At the r2SCAN meta-GGA level, CeAuGe (P6_3mc) shows a formation energy of -0.91 eV atom⁻¹.
At the r2SCAN+rVV10 level, cesium tetrabromoaluminate (Pnma) shows a formation energy of -1.63 eV atom⁻¹.
At the PBE0 level, BaMgPF (P4/nmm) shows a formation energy of -2.23 eV atom⁻¹.
At the r2SCAN meta-GGA level, NdCoAl4 (Pmma) shows a formation energy of -0.51 eV atom⁻¹.
According to r2SCANh, Li16Tl15AgZn16S32 (P1) has a formation energy of -0.95 eV atom⁻¹.
At the r2SCAN meta-GGA level, HfTiNbC3 (Imm2) shows a formation energy of -0.91 eV atom⁻¹.
At the r2SCAN meta-GGA level, Ta (Im-3m) (no spin) shows a formation energy of 0.00 eV atom⁻¹.
At the r2SCAN meta-GGA level, Fe5Co4Ge (R-3m) shows a formation energy of -0.18 eV atom⁻¹.